N replacing O, with added H, close to the interface of the a-SiO<sub>2</sub>/a-InGaZnO<sub>4</sub> heterostructure, model no. 2, 1.5 Å into the amorphous InGaZnO4 from interface 1; HSE06 hybrid DFT (remark: one site in one model; the passivant doesn't stay bonded at the defect); integrated spin density in charge state +5 1 μB; largest atomic Hirshfeld spin population, on N, charge state +5 0.58 μB
a Ga vacancy near the interface of pseudomorphic Al0.25Ga0.75N on GaN(0001), 6.1 Å into the Al0.25Ga0.75N from interface 2, the N face, (000-1), of GaN against Al0.25Ga0.75N, at a site bonded to 4 N; HSE06 hybrid DFT (remark: one site in one model; the defect moves or rebonds away from this site); integrated spin density in charge state +2 1 μB; shortest N-N distance across the vacancy in charge state +2 1.43 Å; largest atomic Hirshfeld spin population, on N, charge state +2 0.59 μB
vacant Al site near the interface of SiO<sub>2</sub> on both polar faces of Al<sub>0.25</sub>Ga<sub>0.75</sub>N, 3.9 Å into the Al0.25Ga0.75N from interface 2, the N face, (000-1), of Al0.25Ga0.75N against SiO2, at a site bonded to 4 N; HSE06 hybrid DFT (remark: one site in one model); integrated spin density in charge state 0 3 μB; shortest N-N distance across the vacancy in charge state 0 3.48 Å; largest atomic Hirshfeld spin population, on N, charge state 0 0.74 μB
isolated N adatom on an unsupported GaS monolayer; HSE06 hybrid DFT (remark: the same atoms are lower as another defect; such sites, shapes and spins missed their lab check); total spin magnetisation (q = +1) 2 μB; shortest N–S bond length, charge state +1 1.54 Å; elevation of the nitrogen atom above the sheet's outer plane of atoms with charge +1 0.12 Å; Bader charge on N (q = +1) -1.20 e; total spin magnetisation (q = 0) 1 μB; shortest N–S bond length, charge state 0 1.60 Å
vacancy of In beside an adatom of H in free-standing monolayer InSe; HSE06 hybrid DFT (remark: such sites, shapes and spins missed their lab check); total spin magnetisation (q = +2) 0.0 μB; shortest H–Se bond length, charge state +2 1.47 Å; elevation of the hydrogen atom above the sheet's outer plane of atoms with charge +2 1.18 Å; Bader charge on H (q = +2) -0.04 e; total spin magnetisation (q = +1) 1 μB; shortest H–Se bond length, charge state +1 1.47 Å
interstitial O atom in the vicinity of the a-ZrO<sub>2</sub>/a-Al<sub>2</sub>O<sub>3</sub> interface, 4.4 Å into the amorphous ZrO2 from interface 2, bonded to 2 O + 1 Zr at charge +2, bonded to 3 Zr at charge -2; HSE06 hybrid DFT (remark: one site in one model); integrated spin density in charge state 0 0.00 μB; shortest bond distance from the O atom, to a neighboring O, charge state 0 1.468 Å; net atomic charge on the O atom from IAO population analysis, charge state 0 -0.42 e
O dangling bond (backed by one Si) with added H near the interface of amorphous SiO2 on monolayer MoS2, 0.5 Å into the amorphous SiO2 from interface 1; HSE06+D3(BJ) (remark: one site in one model); integrated spin density in charge state 0 0.00 μB
B on Si's site with added H near the HfO<sub>2</sub>/SiO<sub>2</sub>/Si<sub>0.75</sub>Ge<sub>0.25</sub>(001) interface, with Si<sub>0.75</sub>Ge<sub>0.25</sub> strained to Si, 7.3 Å into the Si0.75Ge0.25 from interface 1, the upper (001) face of Si0.75Ge0.25 against SiO2; HSE06 hybrid DFT (remark: one site in one model); integrated spin density in charge state -1 1 μB; largest atomic Hirshfeld spin population, on Si, charge state -1 0.33 μB